Calculated properties

Within r2SCAN+rVV10, a $\mathrm{Va_{Y}}$[0] center in strontium yttrium silver selenide (SrYAgSe$_{3}$) in P2$_{1}$/m, No. 11 (24-atom supercell, referenced to the pure elements) is found to have a ΔE$_{f}$ of 8.47 eV.
Within r2SCAN, a $\mathrm{Va_{Cu}}$[0] center in Ag$_{2}$CuSiS$_{4}$ in I$\bar{4}$, No. 82 (32-atom supercell) (remark: doubtful: the average over energy may be far from the value at the Fermi level itself, and can even change the other way) is found to have a N(E) within ~0.4 eV of E$_{F}$ of 0.608 states/eV per atom.
intermetallic Hf$_{4}$Zn$_{2}$In$_{5}$ in P2/m, No. 10 was studied in HSE06, where its K$_{0}$ equals 99 GPa.
Within rev-vdW-DF2, a $\mathrm{Sb_{Nb}}$ center in zirconium niobium telluride (Zr$_{3}$NbTe$_{8}$) in R$\bar{3}$m, No. 166 (sublattice concentration 1/4) (remark: doubtful: it includes the strain energy of another functional's geometry) is found to have an energy of substitution of 1.61 eV.
Within r2SCAN, intermetallic Ta$_{2}$Mo$_{3}$ in R$\bar{3}$m, No. 166 is found to have a unit-cell edge length a of 4.512 angstrom, a length of lattice vector c of 14.02 angstrom, a D$_{calc}$ of 13.10 g cm⁻³, a mean NN distance of 2.738 angstrom and a smallest interatomic separation of 2.726 angstrom.
Within HISS, the (10-11) surface of PdNi2Sn4 in R-3m (10.6 Å film) is found to have a N(E) within ~0.2 eV of E$_{F}$ of 0.330 states/eV per atom.
A $\mathrm{Va_{Sb}}$[0] center (4-fold site) in rubidium magnesium antimonide (RbMg$_{4}$Sb$_{3}$) in P4/mmm, No. 123 (32-atom supercell) was studied in r2SCAN, where its mean outward NN displacement Δr around the defect equals -0.121 angstrom and its largest displacement magnitude among host-lattice atoms equals 0.128 angstrom.
A $\mathrm{Pd_{Co}}$ center in manganese cobalt germanide (Mn$_{2}$CoGe) in F$\bar{4}$3m, No. 216 (sublattice concentration 1/8) was studied in r2SCAN+rVV10 (remark: doubtful: it includes the strain energy of another functional's geometry), where its energy of substitution equals -0.13 eV.
Within PBEsol, Y5PtZn4 in P4/mmm is found to have an atomic volume of 21.5 Å3/atom.
Within HSE06, a $\mathrm{Va_{Sb}}$[0] center (site 3 of 8) in indium gallium aluminum antimonide (In$_{3}$GaAl$_{4}$Sb$_{8}$) in Pm, No. 6 (32-atom supercell) is found to have a calculated energy gap between occupied and unoccupied states of 0.000 eV.
Within HSE06, the (0001) surface plane of intermetallic Mn$_{3}$Fe in P6$_{3}$/mmc, No. 194 (slab thickness = 11.7 Å) is found to have a calculated band gap of 0.00 eV.
Within r2SCAN, intermetallic Co$_{2}$PdAu$_{5}$Ni$_{6}$ in C2, No. 5 is found to have a net magnetic moment μ of 0.57 μ_B/atom.
Within SCAN+rVV10, a $\mathrm{Va_{Mo}}$[0] center in tantalum molybdenum tin sulfide (TaMo$_{2}$SnS$_{8}$) in P$\bar{6}$m2, No. 187 (36-atom supercell) is found to have a N(E) within ~0.4 eV of E$_{F}$ of 0.246 states/eV per atom.
Within r2SCAN, lanthanum manganese ruthenium antimonide (La$_{3}$MnRu$_{5}$Sb$_{6}$) in Cmm2, No. 35 (closely spaced impurity pair) is found to have a unit-cell edge length a of 6.480 angstrom, a unit-cell parameter b of 19.52 angstrom, a length of lattice vector c of 10.43 angstrom and a minimum distance between the two manganese atoms of 4.107 angstrom.
ScCoBN in P4/nmm, No. 129 was studied in LDA, where its N(E) within ~0.2 eV of E$_{F}$ equals 0.301 states/eV per atom.
The (11-20) surface of Mg4Pt2GaGe in P-6m2 (8.7 Å film) was studied in SevenNet-0 (machine-learned potential), where its surface energy σ equals 0.78 J/m2.